DFT results

Task: estimate the MS-B86bl result for Sr₃AsIBr₂ in P4/mmm, No. 123.
Answer: E_form -1.8 eV atom⁻¹

Task: estimate the MS0 result for Ti2SnO6 in Ima2 (remark: doubtful: it includes the strain energy of another functional's geometry).
Answer: E_form -2.6 eV atom⁻¹

Task: estimate the DFT-PBEsol result for Al₂AsSbO₈ in Cmmm, No. 65.
Answer: E_form -2.1 eV atom⁻¹

Task: estimate the DFT-r2SCAN result for Co2SiGe3 in Pn-3m.
Answer: E_form -0.1 eV atom⁻¹

Q: What does SevenNet-0 (machine-learned potential) give for ordered Ba₀.₂₅Sr₀.₇₅O in Pm3̄m, No. 221?
A: The E_form is -2.7 eV atom⁻¹.

Task: estimate the DFT-HSE06 result for ordered In₀.₂₅Ga₀.₅Al₀.₂₅Sb in I4̄, No. 82 (remark: doubtful: it includes the strain energy of another functional's geometry).
Answer: E_form -0.2 eV atom⁻¹

Q: What does SevenNet-0 (machine-learned potential) give for Sc2HfO4 in Cmmm?
A: The E_form is -3.1 eV atom⁻¹.

Task: estimate the DFT-HSE06 result for ordered W₀.₅Mo₀.₅Rh in P4/mmm, No. 123 (remark: doubtful: it includes the strain energy of another functional's geometry).
Answer: E_form -0.2 eV atom⁻¹